{"compound": "WB4", "space_group": "Immm", "system": "strained +3.38% in shear between [100] and [010]", "method": "HSE06", "average DOS within approximately ±0.2 eV of the Fermi level [states/eV per atom]": 0.063, "E_strain [meV/atom]": 9.325, "τ_shear [GPa]": 10.56}
{"compound": "Cd4ZnS4Se", "space_group": "R3m", "method": "r²SCAN", "hole effective mass (harmonic mean over directions) [mₑ]": 0.351}
{"compound": "Zr2Ti2Si3GeTe4", "space_group": "C2", "method": "HSE06", "average DOS within approximately ±0.4 eV of the Fermi level [states/eV per atom]": 0.163}
{"compound": "Ta4V5", "space_group": "I4/mmm", "system": "on the lattice of Ta4Nb5", "method": "HSE06", "average DOS within approximately ±0.2 eV of the Fermi level [states/eV per atom]": 1.418}
{"compound": "Ta3HfO8", "space_group": "P2/c", "method": "r²SCAN", "remark": "doubtful: the cells may differ in a second way, such as a distortion that only some of them made, so their differences needn't come from the stated change", "average DOS within approximately ±0.4 eV of the Fermi level [states/eV per atom]": 0.535}
{"compound": "Co3AgAl4", "space_group": "P4/mmm", "system": "under 1.5 GPa", "method": "HSE12s", "calculated band-gap energy [eV]": 0.00}
{"compound": "As8Te3", "space_group": "R-3m", "system": "(0001) plane strained biaxially by -4.5%", "method": "optB88-vdW", "average DOS within approximately ±0.4 eV of the Fermi level [states/eV per atom]": 0.277}
{"compound": "Te3As4", "space_group": "R-3m", "system": "(0001) plane strained biaxially by -2.4%", "method": "r2SCAN+D3(BJ)", "lattice strain Δd/d_0 of the (0001) planes [%]": 4.208}
{"compound": "FePdNi", "space_group": "P-6m2", "method": "MACE-MPA-0 (machine-learned potential)", "lowest zone-center optical phonon frequency (negative if imaginary) [cm^-1]": -44.58}
{"compound": "AgInSTe", "space_group": "R3m", "method": "HSE06", "calculated band-gap energy [eV]": 0.00}
{"compound": "Mg3Ga2O6", "space_group": "R3m", "method": "HSE06", "lattice parameter a [Å]": 3.215, "unit-cell parameter c [Å]": 40.72, "density ρ [g cm⁻³]": 4.214, "average nearest-neighbor distance [Å]": 1.950}
{"compound": "Mo3Ru3Ga2", "space_group": "R3m", "system": "(0001) plane strained biaxially by +1%", "method": "HSE06", "average DOS within approximately ±0.2 eV of the Fermi level [states/eV per atom]": 0.148, "E_strain [meV/atom]": 4.034, "half-trace of the in-plane stress tensor (compression negative) [GPa]": 4.465}
{"compound": "V8Cr", "space_group": "I4/mmm", "method": "LDA (VWN)", "average DOS within approximately ±0.2 eV of the Fermi level [states/eV per atom]": 1.587}
{"compound": "Nb4Sn4BiSb3", "space_group": "I4mm", "method": "PET-OMat-S (machine-learned potential)", "average volume per atom [Å³ per atom]": 22.6}
{"compound": "monoclinic benzene (C6H6)", "space_group": "P21/c", "system": "ε_biax = +3% in the (001) plane, all other strains zero", "method": "mTASK", "remark": "doubtful", "electron effective mass m* [mₑ]": 2.51}
{"compound": "Ca2RuCoSn4", "space_group": "Amm2", "system": "(001) plane strained biaxially by +0.5%", "method": "r²SCAN", "lattice parameter a [Å]": 7.460, "lattice parameter b [Å]": 4.290, "unit-cell parameter c [Å]": 10.91, "density ρ [g cm⁻³]": 6.797, "average nearest-neighbor distance [Å]": 2.758, "shortest Ru–neighbor distance in the first coordination shell [Å]": 2.731}